* adsorbate-free α-quartz SiO2(0001) closed by ≡Si-O-Si≡ bridges, band of the C-H stretch of CH3 bonded to N (one mode per cell) at the reacting site after the step SiMe3(NMe2) → SiMe3* + NMe2*, cell area 1.4 nm²: DFT-PBEsol (remark: such values missed their lab check in r2SCAN+rVV10; the product may have lower forms) harmonic wavenumber 3087 cm-1